DFT results

Crystal & Space group & Method & Result \\
\hline
Rb3Br2Cl & #71 & r2SCAN+rVV10 & EFG tensor eigenvalue Vzz for Br 0.51 ×10²¹ V/m²; quadrupole asymmetry parameter for bromine 0.29; Br quadrupolar coupling magnitude 3.80 MHz; highest ν_NQR(Br) 1.93 MHz; EFG tensor eigenvalue Vzz for Cl -0.42 ×10²¹ V/m²; quadrupole asymmetry parameter for chlorine 0.66 \\
GdYO2Cl2 & P4mm & r2SCAN meta-GGA & calculated minimum direct energy gap 4.76 eV \\
LaMnFeC2 & I-4m2 & r2SCAN meta-GGA & average QTAIM charge of La 1.50 e; average QTAIM charge of Mn 0.85 e; average QTAIM charge of Fe 0.53 e; average QTAIM charge of C -1.44 e \\
Sc3RhGa3Ge2 (scandium rhodium gallium germanide) & #189 & r2SCAN meta-GGA & EFG tensor eigenvalue Vzz for Ga -8.90 ×10²¹ V/m²; quadrupole asymmetry parameter for gallium 0.34; Ga quadrupolar coupling magnitude 36.8 MHz; highest ν_NQR(Ga) 18.8 MHz; EFG tensor eigenvalue Vzz for Ge -8.37 ×10²¹ V/m²; quadrupole asymmetry parameter for germanium 0.00 \\